DFT results

[r2SCAN+rVV10] clean (100)-oriented TiN surface, surface Ti atom (bonded to 5 N, and to C of the adsorbate; 0.1 Å above the adsorbate-free surface's top heavy atom) beside the adsorbed product of the step GaMe3 → GaMe2* + Me*, coverage = 0.86/nm2 (remark: the program warned about the relaxation's electronic state; the product may have lower forms): shortest bond length Ti-N = 2.11 Å, longest bond length Ti-N = 2.29 Å, bond length Ti-C (to the adsorbate) = 2.15 Å